Computed values

When the band of the symmetric Hf-O stretch of OH bonded to two Hf (mixed with the symmetric Hf-O stretch of O bonded to two Hf; skeletal bend at Hf bonded to two Cl and three O; one mode per cell) at the reacting site before the step (O)2HfCl2* + H2O → (O)2HfCl(OH)* + HCl (earlier: HfCl4 binds at O-H and loses Cl as HCl, then the grafted group loses Cl as HCl to another O-H) on hydroxylated monoclinic HfO2(-111), with 2.3 terminal OH and 2.3 bridging OH per nm² (1.3 nm² cell) is calculated with rev-vdW-DF2 (remark: such values missed their lab check in r2SCAN+rVV10; less sure, as it couples to atoms that were held), the harmonic wavenumber is 462 cm-1.